First-principles data

cubic niobium(IV) carbide (space group Fm-3m, no. 225) (fully relaxed (110)[1-10] shear deformation) was studied in RPBE, where its shear component of the Cauchy stress at an imposed shear strain of 1.4% equals 3.59 GPa, its shear component of the Cauchy stress at an imposed shear strain of 3.5% equals 8.83 GPa and its shear component of the Cauchy stress at an imposed shear strain of 7% equals 16.9 GPa.

Within ωB97M-V/SMD//B3LYP-D4 with 12 explicit outer waters, aqueous [Au(C3H4N2)2(H2O)2]³⁺ (square planar, singlet, ligand bound by 2 ring N, protonated at ring N ×2; ligand, in any protonation state: imidazole) is found to have a summed IAO partial charge of the outer waters of 0.71 e.

H loss from SiH2Cl2* to give SiHCl2* and H* on the Si-terminated (111) facet of NiSi2 already carrying 15.6 Ni adatoms per nm² (1.15 nm² of surface per periodic cell) was studied in rev-vdW-DF2 (remark: this method missed its lab check on clean surfaces' barriers; the top lies below the separated reactants or products), where its reverse activation barrier from the separately adsorbed products equals -0.03 eV and its apparent activation energy relative to the gas-phase reactant equals -1.76 eV.

An O atom (bonded to 3 Ga; 3.48 Å from the defect) at an O vacancy (charge 0; the missing O was bonded to 3 Ga; nearest metals Ga at 1.4 Å, Ga at 1.9 Å, Ga at 2.7 Å, Zn at 3.2 Å and Ga at 3.5 Å) in amorphous Ga-Zn oxide (Ga:Zn = 2:1) was studied in r2SCAN (remark: not checked against measurements; a learned potential made the glass; with the core hole its sign may differ), where its initial-state O 1s binding energy relative to the average for oxygen in the defect-free film equals -0.28 eV and its initial-state O 1s core-level shift (CLS) from the same atom's binding energy in the pristine structure equals -0.66 eV.